Computed values

## 3C-SiC (F-43m) with Pb on 1.56% of the C sites (7.6×10²⁰ cm⁻³), periodic array of neutral dopants, at the undoped r2SCAN lattice, no spin-orbit coupling
TASK on r2SCAN geometries results
remark: not checked against measurements
calculated centroid of the Pb p-derived gap state above the VBM: 1.12 eV
calculated minimum energy of the Pb p in-gap band above the VBM: 0.72 eV
calculated upper bound of the Pb p-derived gap state, referenced to the valence band edge: 1.43 eV
Pb p gap-state occupancy: 100 %
Pb-atom weight of the Pb p gap level: 32 %